First-principles data

RPBE on rescaled r²SCAN geometries predicts that interstitial Cl diffusion in orthorhombic IrSi (Pnma) (remark: not checked against measurements; the small cell strains the interstitial, raising its energy; the small cell strains the saddle, raising its energy) has an E_m along [010] (no ZPE) of 0.94 eV and an E_m along [010] (incl. r2SCAN ZPE) of 0.91 eV.